According to PBE0-D3(BJ)//ωB97X-D3(BJ), gaseous MoCl4(NMe2)⁻ (triplet, anion of: tetrachloro(dimethylamido)molybdenum) (remark: the singlet is spin-contaminated, so the true gap is probably about twice this) has a singlet–triplet electronic energy gap (E$_{S}$ − E$_{T}$) of 0.37 eV.
At the PBE0-D3(BJ)//ωB97X-D3(BJ) level, gaseous Ta(NH2)2⁻ (triplet, anion of: diamidotantalum) (remark: the singlet is spin-contaminated, so the true gap is probably about twice this) shows a singlet–triplet electronic energy gap (E$_{S}$ − E$_{T}$) of 0.24 eV.
At the B2GP-PLYP-D3(BJ)//ωB97X-D3(BJ) level, gaseous WMe3⁻ (triplet, anion of: trimethyltungsten) (remark: the singlet is spin-contaminated, so the true gap is probably about twice this) shows a singlet–triplet electronic energy gap (E$_{S}$ − E$_{T}$) of 0.35 eV.
At the ωB97M-V//ωB97X-D3(BJ) level, gaseous WF3Cl2⁻ (triplet, anion of: dichlorotrifluorotungsten) (remark: the singlet is spin-contaminated, so the true gap is probably about twice this) shows a singlet–triplet electronic energy gap (E$_{S}$ − E$_{T}$) of 0.36 eV.
At the PBE0-D3(BJ)//ωB97X-D3(BJ) level, gaseous WFCl2⁺ (triplet, cation of: dichlorofluorotungsten) (remark: the singlet is spin-contaminated, so the true gap may differ much; a ground state's spin is unsure) shows a singlet–triplet electronic energy gap (E$_{S}$ − E$_{T}$) of 0.14 eV.
At the B2GP-PLYP-D3(BJ)//ωB97X-D3(BJ) level, gaseous NiCpH (name: (cyclopentadienyl)hydridonickel) (remark: the singlet is spin-contaminated, so the true gap is probably about twice this) shows a singlet–triplet electronic energy gap (E$_{S}$ − E$_{T}$) of 0.43 eV.
According to ωB97M-V//ωB97X-D3(BJ), gaseous Ti(O)H⁻ (triplet, anion of: hydridooxotitanium) (remark: the singlet is spin-contaminated, so the true gap is probably about twice this) has a singlet–triplet electronic energy gap (E$_{S}$ − E$_{T}$) of 0.09 eV.
According to r²SCAN-D4//ωB97X-D3(BJ), gaseous WCl2Br⁺ (triplet, cation of: bromodichlorotungsten) (remark: the singlet is spin-contaminated, so the true gap may differ much; a ground state's spin is unsure) has a singlet–triplet electronic energy gap (E$_{S}$ − E$_{T}$) of 0.06 eV.